Calculated properties

When In0.7Ga0.16W0.14O1.71 glass is calculated with r2SCAN with HSE06's shift (remark: a learned potential made the glass), the computed E_g (Tauc) is 2.96 eV and the refractive index at a wavelength of 633 nm is 2.076.
We ran r2SCAN with HSE06's shift on Si0.3Zn0.3Ga0.2Ge0.2O1.6 glass (remark: a learned potential made the glass) and found that its computed E_g (Tauc) is 4.03 eV and its refractive index at a wavelength of 633 nm is 1.721.